Simulation summary

Formula & Symmetry & Case & Method & Remark & Result \\
\hline
AlGaN2 & P3m1 & - & LAK & - & calculated lowest direct band-gap energy E$_{dir}$ 3.668 eV \\
ordered In$_{0.8}$Ga$_{0.2}$N & No. 82 & - & DFT (PBEsol) & - & mean atomic volume 14.6 A^3/atom \\
ordered TiS$_{0.5}$Te$_{0.75}$Se$_{0.75}$ & No. 6 & lattice fixed to that of W$_{4}$S$_{2}$Te$_{3}$Se$_{3}$ & r2SCAN+rVV10 & - & N(E) within ~0.4 eV of E$_{F}$ 0.652 states/eV per atom \\
C$_{8}$H$_{12}$O$_{4}$ & No. 2 & external pressure of 6 GPa & rVV10 & - & lowest zone-centre optic mode frequency (negative when imaginary) 102.9 cm⁻¹ \\
RuCr$_{3}$ & No. 63 & - & MS1 & doubtful & net magnetic moment μ 0.43 μ_B/atom \\
In$_{6}$BAsP$_{2}$Sb$_{4}$ & No. 8 & - & r2SCAN meta-GGA & - & mean bond length between the B site and its 4 nearest neighbours 2.302 Å \\
SnPb$_{3}$S$_{4}$ & No. 31 & - & HSE06 hybrid DFT & - & unit-cell parameter a 11.87 Å; lattice parameter b 6.139 Å; unit-cell parameter c 5.993 Å; density 6.604 g/cm³; average nearest-neighbor distance ⟨d$_{NN}$⟩ 2.698 Å \\
Ga$_{12}$Cr & No. 204 & - & DFT-LDA & - & N(E) within ~0.4 eV of E$_{F}$ 0.393 states/eV per atom \\